We ran PBEsol on diffusion of Ag along the fcc Cu Σ5 (310)[001] symmetric tilt GB (remark: the same calculation in r2SCAN missed its lab check) and found that its activation energy for migration of the Ag–vacancy pair on Cu sites along [001] is 1.16 eV and its activation energy for migration of the Ag–vacancy pair on Cu sites along [1-30] is 1.34 eV.